DFT results

[revTPSS] Cu2ZnSnO4 (P-3m1, trigonal) (remark: doubtful: it includes the strain energy of another functional's geometry): E_form = -0.78 eV atom⁻¹
[GGA-PBE] Pt3Hg3In2 (Pm, monoclinic): DOS near EF (about ±0.2 eV) = 0.417 states/eV per atom
[r²SCAN] Mn (Fm-3m) (remark: doubtful: it includes the strain energy of another functional's geometry): total-energy difference E − E_P4132 = 28.38 meV/atom
[PET-OMat-S (machine-learned potential)] IrRhAl2 (P4/mmm, tetragonal): bulk elastic modulus = 208 GPa